We ran PBEsol on the O–P complex (O<sub>S</sub>–P<sub>S</sub>) in 2H-MoS<sub>2</sub> (2H polytype, at the measured lattice, charge -1, C3v symmetry) and found that its mean separation of the defect's oxygen atom from 3 neighbouring molybdenum atoms is 2.058 Å and its mean separation of the defect's phosphorus atom from 3 neighbouring molybdenum atoms is 2.445 Å.